We ran AM05 on CoSn [P21/m] and found that its density of states N(E) averaged over approximately EF ± 0.2 eV is 1.030 states/eV per atom and its avg. Fermi velocity vF is 2.437 10⁵ m/s.

When cubic Si3Ge [Fm-3m] (on the lattice of Ga3Ge) is calculated with SCAN+rVV10 (remark: doubtful: the k-mesh, or the interpolation on it, may be too coarse), the density of states N(E) averaged over approximately EF ± 0.2 eV is 0.444 states/eV per atom and the avg. Fermi velocity vF is 14.30 10⁵ m/s.

We ran r2SCAN+rVV10 on WNbC2 [Pmm2] and found that its density of states N(E) averaged over approximately EF ± 0.2 eV is 0.602 states/eV per atom and its avg. Fermi velocity vF is 3.736 10⁵ m/s.

We ran DFT-LDA on LaY3Sb2Se2 [Pm] (-1.5% biaxial strain in the (100) plane) and found that its density of states N(E) averaged over approximately EF ± 0.2 eV is 0.427 states/eV per atom.

When tetragonal MgNi2Al [P4/mmm] (+2.25% uniaxial strain along [110], other dimensions held) is calculated with WC, the density of states N(E) averaged over approximately EF ± 0.2 eV is 0.545 states/eV per atom and the avg. Fermi velocity vF is 4.928 10⁵ m/s.

We ran GGA-PBEsol on tetragonal Ca2Mn3As2O2 [I-4m2] and found that its density of states N(E) averaged over approximately EF ± 0.2 eV is 0.580 states/eV per atom, its spin polarization around the Fermi energy is -28.80 %, its Voigt–Reuss–Hill shear modulus is 56.93 GPa, its polycrystalline Young's modulus (Hill) is 134.7 GPa, its C11 is 168.3 GPa and its C12 is 38.69 GPa.

We ran PBEsol+SOC on cubic PdSnTe [F-43m] and found that its density of states N(E) averaged over approximately EF ± 0.2 eV is 0.226 states/eV per atom and its avg. Fermi velocity vF is 4.179 10⁵ m/s.

We ran WC on orthorhombic Ba2Au2In [Immm] and found that its density of states N(E) averaged over approximately EF ± 0.2 eV is 0.695 states/eV per atom.

When trigonal WTaN2 [P3m1] (on the lattice of WMoN2) is calculated with GGA-PBEsol, the density of states N(E) averaged over approximately EF ± 0.2 eV is 0.757 states/eV per atom, the avg. Fermi velocity vF is 2.715 10⁵ m/s, the orientationally averaged unscreened plasma frequency is 4.131 eV, the in-plane Drude plasma frequency is 4.363 eV, the Drude plasma frequency for light polarized along c is 3.622 eV and the direction-averaged ρλ is 9.548 10⁻¹⁶ Ω m².

We ran DFT-LDA on tetragonal PdNi2Al [P4/mmm] (-0.5% uniaxial strain along [001]) and found that its density of states N(E) averaged over approximately EF ± 0.2 eV is 1.052 states/eV per atom, its avg. Fermi velocity vF is 2.392 10⁵ m/s, its spin polarization around the Fermi energy is -21.15 % and its highest spin magnetic moment among all atomic sites is 0.212 μB.

We ran GGA-PBEsol on TiVGe [P-62m] and found that its density of states N(E) averaged over approximately EF ± 0.2 eV is 1.047 states/eV per atom, its spin polarization around the Fermi energy is 42.95 %, its Voigt–Reuss–Hill shear modulus is 67.41 GPa, its polycrystalline Young's modulus (Hill) is 177.7 GPa, its highest spin magnetic moment among all atomic sites is 0.531 μB and its energy per atom referenced to the P4/nmm structure is 101.0 meV per atom.

We ran r2SCAN+rVV10 on orthorhombic V5Pd [Cmmm] and found that its density of states N(E) averaged over approximately EF ± 0.2 eV is 0.855 states/eV per atom.